Calculated properties

PBE+U run on La2Cu2Cr3O10 [I4/mmm] finished: E_f = -2.25 eV atom⁻¹
r2SCAN meta-GGA run on Li7ZrO6 [R3] (remark: doubtful: it includes the strain energy of another functional's geometry) finished: E_f = -2.30 eV atom⁻¹
DFT-LDA run on MoReS2Se2 [Cm] (remark: doubtful: it includes the strain energy of another functional's geometry) finished: E_f = -0.63 eV atom⁻¹
DFT-LDA run on Fe2PtNi [P2/m] (remark: doubtful: it includes the strain energy of another functional's geometry) finished: E_f = 0.03 eV atom⁻¹
GGA-PBE run on CoNiAl2 [P4/mmm] (remark: doubtful: it includes the strain energy of another functional's geometry) finished: E_f = -0.57 eV atom⁻¹
GGA-PBEsol run on CuAu-type InGaP2 finished: E_f = -0.29 eV atom⁻¹
revPBE run on TiRh [P-6m2] finished: E_f = -0.46 eV atom⁻¹; vs lab value: TiRh (phase not stated): formation enthalpy -143 kJ/mol, or -0.741 eV/atom (calorimetry at 1400 K, high-temperature mixing calorimetry)
GGA-PBEsol run on SrAl2ZrO6 [I-42m] finished: E_f = -3.09 eV atom⁻¹
r²SCAN+rVV10 run on LuGaAl2O6 [Cm] (remark: doubtful: it includes the strain energy of another functional's geometry) finished: E_f = -3.15 eV atom⁻¹
PW91 run on LaScO3 [P3m1] finished: E_f = -3.44 eV atom⁻¹
MACE-MPA-0+D3(BJ) (machine-learned potential) run on InGaSSe [P-6m2] finished: E_f = -0.56 eV atom⁻¹
GGA-PBE run on Mg2SnGeO6 [R3] finished: E_f = -1.93 eV atom⁻¹
GGA-PBEsol run on AuInAs2 [P4/mmm] finished: E_f = 0.24 eV atom⁻¹
DFT-LDA run on zinc-blende CdTe [F-43m] finished: E_f = -0.36 eV atom⁻¹; vs lab value: formation enthalpy -22.1 kcal/mol (zincblende)
DFT-LDA run on PbSiSb2 [R3m] finished: E_f = 0.26 eV atom⁻¹
GGA-PBE run on AlMo [Cmmm] finished: E_f = -0.12 eV atom⁻¹